Calculated properties

| Formula | System | Method | Remark | Ru-Cl distance in the transition state (breaking bond) [Å] | Net Bader charge on the adsorbate in the transition state [e] | Zero-point correction to the forward barrier [eV] |
|---|---|---|---|---|---|---|
| RuCl4* → RuCl3* + Cl* on Ru/Si-terminated RuSi(110) (CsCl-type) with 4.1 I per nm² already adsorbed | 0.97 nm² cell | rev-vdW-DF2 | the saddle has no imaginary mode on a rigid slab; the layer rearranges into a higher form than its reference, and a lower one may exist | 3.63 | -1.46 | -0.01 |